Calculated properties

r2SCAN+rVV10//rev-vdW-DF2 run on surface step Ru(acac)3* → Ru(CH3C(O)CHC(CH2)O)(acac)2* + H* on a slab of Ru(0001) carrying 13.2 preadsorbed Al atoms per nm², 1.59 nm² cell, acac: acetylacetonate (remark: the same calculation in rev-vdW-DF2 missed its lab check on clean surfaces' barriers; the surface itself rearranges; the search may have missed a lower arrangement of the layer) finished: activation energy (Ea) relative to the adsorbed reactant state = 0.64 eV
r2SCAN+rVV10//rev-vdW-DF2 run on CH3CH(CH3)N* → CH3C(CH3)N* + H* on Al/Cu-terminated θ-CuAl2(101) (remark: the same calculation in rev-vdW-DF2 missed its lab check) finished: activation energy (Ea) relative to the adsorbed reactant state = 1.41 eV
rev-vdW-DF2 run on the reaction Ir(C2H4)2(Cp)* → Ir(cyclo[CCHCHCHCH])(C2H4)2* + H* on Ir(111) precovered with 5.6 NH per nm², 1.61 nm² cell (remark: this method missed its lab check on clean surfaces' barriers; the layer rearranges into a lower form than its reference; counts from the reactant's rearranged layer; the search may have missed a lower arrangement of the layer) finished: activation energy (Ea) relative to the adsorbed reactant state = 0.65 eV
RPBE//rev-vdW-DF2 run on CH3CH2OH* → CH3CH2O* + H* on Mo(110) precovered with 10.7 O/nm², 1.12 nm² surface supercell (remark: the layer has a lower arrangement that the search missed) finished: activation energy (Ea) relative to the adsorbed reactant state = 0.83 eV, ΔEa,app (covered − clean), with gas-phase reference states = 0.46 eV
rev-vdW-DF2 run on bond-breaking step that turns adsorbed CHNH2 into adsorbed CHNH plus hydrogen adatom on Al/Ru-terminated RuAl(110) (remark: this method missed its lab check) finished: activation energy (Ea) relative to the adsorbed reactant state = 0.93 eV
r2SCAN+rVV10//rev-vdW-DF2 run on the reaction Ni(PF3)4* → Ni(PF3)3* + PF3* on Ni/Si-terminated NiSi(010) (axes b < a < c) (remark: the same calculation in rev-vdW-DF2 missed its lab check; the surface itself rearranges; only an estimate, as no saddle converged) finished: activation energy (Ea) relative to the adsorbed reactant state = 1.30 eV, TS energy vs. gas-phase reactant = 0.74 eV
r2SCAN+rVV10//rev-vdW-DF2 run on surface reaction CH3CH2I* → CH3CHI* + H* over Rh(111) at a Me-amd coverage of 2.5 per nm², 1.57 nm² cell, Me-amd: N,N'-dimethylacetamidinate (remark: the same calculation in rev-vdW-DF2 missed its lab check on clean surfaces' barriers; the barrier may be too high, as the path starts above the reactants' lowest state; the slab's lower magnetic state isn't used) finished: activation energy (Ea) relative to the adsorbed reactant state = 1.00 eV, reverse activation barrier from the separately adsorbed products = 0.69 eV
optB88-vdW//rev-vdW-DF2 run on TaF5* dissociation to TaF4* + F* on the (10-12) face of Si-terminated TaSi2 carrying 3.9 N(CH3)2 per nm², 1.53 nm² surface supercell (remark: the same calculation in rev-vdW-DF2 missed its lab check on clean surfaces' barriers; the layer rearranges into a higher form than its reference, and a lower one may exist) finished: activation energy (Ea) relative to the adsorbed reactant state = 1.16 eV, TS energy vs. gas-phase reactant = 0.69 eV